Calculated properties

Compound & Space group & Method & E_f [eV atom⁻¹] \\
\hline
Sc2 Sn1 Zn2 & P4/mbm & r2SCAN & -0.50 \\
Ge2 Nb3 & P4/mbm & r2SCAN & -0.49 \\
CsNaFeO3 & Cmcm & r2SCAN+U & -1.57 \\
Ni2 Si2 Sr1 & Fddd & r2SCAN & -0.55 \\
Al1 Rh1 Yb1 & Pnma & r2SCAN & -0.86 \\
As2 Cu1 K5 & P63/mmc & r2SCAN+rVV10 & -0.46 \\
Br1 Ce1 I1 & P63/mmc & r2SCAN+rVV10 & -1.73 \\
Co1 Ni1 Pt1 & I4mm & r2SCAN & -0.06 \\